Computed values

Compound & Space group & Method & Result \\
\hline
Cr$_{3}$Ta$_{2}$B$_{4}$ & P2$_{1}$/c, monoclinic & DFT-r2SCAN & elastic stiffness C11 582 GPa; elastic stiffness C12 191 GPa; elastic stiffness C13 161 GPa; elastic stiffness C22 589 GPa; elastic stiffness C23 152 GPa; elastic stiffness C33 596 GPa \\
Ru$_{5}$CoNb$_{4}$ & C2/m, monoclinic & DFT-r2SCAN & saturation magnetization 0.14 T; DOS spin polarization at E$_{F}$ 16 % \\
GaFeCo$_{2}$ & P4/mmm, tetragonal & DFT-r2SCAN & real part of the relative permittivity at 633 nm 11; absorptive part ε$_{2}$ of the complex permittivity for 633 nm light 31 \\
Ni3Cu & P4/mmm & DFT-r2SCAN & shear modulus 91.4 GPa; Young's modulus 239 GPa; Poisson ratio 0.31; density 9.28 g/cm3; bulk modulus 205 GPa; universal anisotropy factor A$_{U}$ 1.0 \\
Zn$_{3}$WHf$_{4}$ & P4/mmm, tetragonal & DFT-r2SCAN & hafnium 5d density of states at the Fermi energy per eV per hafnium atom 0.57; tungsten 5d density of states at the Fermi energy per eV per tungsten atom 0.55; zinc 3d density of states at the Fermi energy per eV per zinc atom 0.010 \\
HfMnSrN$_{3}$ & P2$_{1}$/m, monoclinic & DFT-r2SCAN & heat of formation -1.2 eV/atom \\
AlGaTe$_{3}$ & Cc, monoclinic & r2SCAN+rVV10 & linear pressure coefficient of E$_{g}$ -10.5 meV/GPa; calculated bandgap volume deformation potential α$_{V}$ 0.32 eV; calculated V(∂E$_{g}$^dir/∂V) -1.03 eV; bulk modulus 30.6 GPa \\
Mo$_{2}$Gd$_{2}$C$_{3}$ & C2/m, monoclinic & DFT-r2SCAN & resistivity × MFP, worst axis 64.2 ×10⁻¹⁶ Ω m² \\
CaNa$_{2}$AsF & P4/mmm, tetragonal & r2SCAN shifted to the HSE06 gap & n$_{∞}$ 2.46; optical dielectric constant 6.07; 589 nm refractive index 3.11; Δn(λ → ∞) 0.270; birefringence value (Δn) at λ = 589 nm 0.819; direct optical absorption onset E$_{onset}$ at 1 μm⁻¹ 2.00 eV \\
SnCuPd & I4mm, tetragonal & DFT-r2SCAN & interband contribution to ε$_{2}$ at 0.5 eV 11; interband contribution to ε$_{2}$ at 0.75 eV 50; interband contribution to ε$_{2}$ at 1 eV 36; interband contribution to ε$_{2}$ at 1.25 eV 26; interband contribution to ε$_{2}$ at 1.5 eV 19; interband contribution to ε$_{2}$ at 2 eV 8.8 \\
GaGeTe$_{3}$ & Cmc2$_{1}$, orthorhombic & r2SCAN+rVV10 & interband contribution to ε$_{2}$ at 0.5 eV 13; interband contribution to ε$_{2}$ at 0.75 eV 11; interband contribution to ε$_{2}$ at 1 eV 11; interband contribution to ε$_{2}$ at 1.25 eV 9.8; interband contribution to ε$_{2}$ at 1.5 eV 6.4; interband contribution to ε$_{2}$ at 2 eV 8.2 \\
RbLiMgSe2 & C2/m & r2SCAN+rVV10 & average volume per atom 26 Å^3/atom \\
MoSmO$_{4}$Cl & C2/m, monoclinic & DFT-r2SCAN & valence-band separation E$_{v1}$ − E$_{v2}$ 0.21 eV \\
Zn$_{17}$Ti$_{2}$ & R$\bar{3}$m, rhombohedral & DFT-r2SCAN & titanium 3d density of states at the Fermi energy per eV per titanium atom 1.90; zinc 3d density of states at the Fermi energy per eV per zinc atom 0.006 \\
Al$_{2}$Zr$_{2}$Hf & P4/mbm, tetragonal & DFT-r2SCAN & elastic stiffness C11 213 GPa; elastic stiffness C12 57.2 GPa; elastic stiffness C13 87.4 GPa; elastic stiffness C33 156 GPa; elastic stiffness C44 106 GPa; elastic stiffness C66 86.0 GPa \\
RhNiYGe$_{2}$ & P4/nmm, tetragonal & DFT-r2SCAN & real part of the relative permittivity at 633 nm -1.3; absorptive part ε$_{2}$ of the complex permittivity for 633 nm light 15 \\
Sc4NiAu2Zn & R-3m & DFT-r2SCAN & absorption cross section per particle volume (C$_{abs}$/V) for a small sphere immersed in water, 400 to 700 nm 22 μm²/μm³; absorption cross section per particle volume (C$_{abs}$/V) for a small sphere immersed in water, 700 to 1350 nm 11 μm²/μm³ \\
CoFeScSi$_{2}$ & I$\bar{4}$m2, tetragonal & DFT-r2SCAN & average volume per atom 14 Å^3/atom \\
MoW$_{2}$Se$_{2}$S$_{4}$ & P3m1, trigonal & r2SCAN+rVV10 shifted to the HSE06 gap & refractive index perpendicular to the c axis at 589 nm 4.62; n$_{c}$(589 nm) 3.12 \\
CuScSe2 & P21/c & DFT-HSE06 & calculated band gap E$_{g}$ 1.6 eV \\
CuBaSi$_{3}$ & I4mm, tetragonal & DFT-r2SCAN & barium 5d density of states at the Fermi energy per eV per barium atom 0.11; copper 3d density of states at the Fermi energy per eV per copper atom 0.050; silicon 3p density of states at the Fermi energy per eV per silicon atom 0.20 \\
Al$_{2}$GaNb & I$\bar{4}$m2, tetragonal & DFT-r2SCAN & average Bader volume of Nb 19.1 Å^3; average Bader volume of Ga 19.1 Å^3; average Bader volume of Al 12.1 Å^3 \\
Al$_{5}$PdLa & P4/mmm, tetragonal & DFT-r2SCAN & plasma frequency 5.04 eV; Fermi-surface rms average of v$_{F}$ 7.43 ×10⁵ m/s; bulk resistivity × electron mean free path 15.7 ×10⁻¹⁶ Ω m²; ħω_p,min 3.56 eV; maximum plasma frequency 5.64 eV; ρ × λ (best axis) 13.1 ×10⁻¹⁶ Ω m² \\
CuNiNb & P$\bar{6}$m2, hexagonal & DFT-r2SCAN & electronic density of states at the Fermi level N(E$_{F}$) 0.76 per eV per atom \\
C12H10CdN2O8 & P2/c & r2SCAN+rVV10 & shear modulus 10.3 GPa; Young's modulus 27.2 GPa; Poisson ratio 0.32; density 2.20 g/cm3; bulk modulus 23.0 GPa; universal anisotropy factor A$_{U}$ 2.3 \\
LaPb$_{2}$KSe$_{4}$ & P2/m, monoclinic & r2SCAN+rVV10 & hole effective mass at 6 degrees from the direction perpendicular to the bc plane 0.52 m0; hole band mass in a direction inclined at 6° to [001] 0.93 m0; hole mass along the b-axis 1.6 m0 \\
Mg14HfBi & P-6m2 & DFT-r2SCAN & absorption cross section per particle volume (C$_{abs}$/V) for a small sphere immersed in water, 400 to 700 nm 10 μm²/μm³; absorption cross section per particle volume (C$_{abs}$/V) for a small sphere immersed in water, 700 to 1350 nm 2.8 μm²/μm³ \\
CoK$_{2}$Br$_{5}$ & I4mm, tetragonal & r2SCAN+U+rVV10 & effective mass of conduction electrons within the a–b plane 0.63 m0; m$_{e}$*[001] 14 m0 \\
GaPb$_{2}$LiCl$_{6}$ & R3, rhombohedral & r2SCAN shifted to the HSE06 gap with spin–orbit coupling & refractive index perpendicular to the c axis at 589 nm 2.16; n$_{c}$(589 nm) 2.13 \\
AcAg2InF8 & P2/m & DFT-r2SCAN & avg. Bader charge (Ag) 0.81 e; avg. Bader charge (In) 2.20 e; avg. Bader charge (Ac) 2.49 e; avg. Bader charge (F) -0.79 e \\
Rh$_{2}$MgGe & Fm$\bar{3}$m, cubic & DFT-r2SCAN & elastic stiffness C11 281 GPa; elastic stiffness C12 133 GPa; elastic stiffness C44 83.3 GPa \\
Ga$_{3}$CuIr$_{4}$Y$_{2}$ & P$\bar{4}$m2, tetragonal & DFT-r2SCAN & calculated band gap E$_{g}$ 0.0 eV \\